First-principles data

At the PBEsol level, PtAu2Fe4 (Cmmm) shows a ρ of 13.87 g cm⁻³, an average nearest-neighbor distance ⟨dNN⟩ of 2.515 Å, a cell length a of 2.900 Å, a unit cell dimension b of 23.50 Å, a cell length c of 2.855 Å and an average distance from the Fe site to its first coordination shell of 2.634 Å.

According to r2SCAN, TaV3Ge8 (Immm, no. 71) has a ρ of 8.478 g cm⁻³, an average nearest-neighbor distance ⟨dNN⟩ of 2.656 Å, a cell length a of 4.662 Å, a unit cell dimension b of 8.255 Å, a cell length c of 9.310 Å and an average nearest-neighbor distance at the 10-coordinate Ta site of 2.734 Å.

According to r2SCAN, Hf3B2 (P4/mbm, no. 127) has a ρ of 12.73 g cm⁻³, an average nearest-neighbor distance ⟨dNN⟩ of 2.280 Å, a cell length a of 6.452 Å, a cell length c of 3.492 Å and an average distance from the Hf site to its first coordination shell of 2.723 Å.

According to PBEsol, Sb4GaP3As2 (Cm, no. 8) has a ρ of 5.941 g cm⁻³, an average nearest-neighbor distance ⟨dNN⟩ of 2.612 Å, a cell length a of 28.73 Å, a unit cell dimension b of 3.893 Å, a cell length c of 4.009 Å and a ∠(a, c) of the conventional cell of 94.64 degrees.

According to r2SCAN, SnHg5SeTe5 (Pm) has a ρ of 8.744 g cm⁻³, an average nearest-neighbor distance ⟨dNN⟩ of 2.827 Å, a cell length a of 7.534 Å, a unit cell dimension b of 4.311 Å, a cell length c of 10.76 Å and a ∠(a, c) of the conventional cell of 91.84 degrees.

At the HSE06 level, ordered In0.25Al0.75As (Amm2, no. 38) shows a ρ of 4.260 g cm⁻³ and an average nearest-neighbor distance ⟨dNN⟩ of 2.476 Å.

According to r2SCAN, Ba2CdN2 (I4/mmm, no. 139) has a ρ of 5.717 g cm⁻³, an average nearest-neighbor distance ⟨dNN⟩ of 2.278 Å, a cell length a of 4.181 Å, a cell length c of 13.79 Å and an average nearest-neighbor distance at the 2-coordinate Cd site of 2.057 Å.

According to r2SCAN, Nb2Al (I4/mmm) has a ρ of 6.760 g cm⁻³, an average nearest-neighbor distance ⟨dNN⟩ of 2.844 Å, a cell length a of 3.449 Å, a cell length c of 8.790 Å and an average nearest-neighbor distance at the 10-coordinate Al site of 2.862 Å. As measured, Nb2Al (P42/mnm) has a density of 6.895 g/cm³ (X-ray).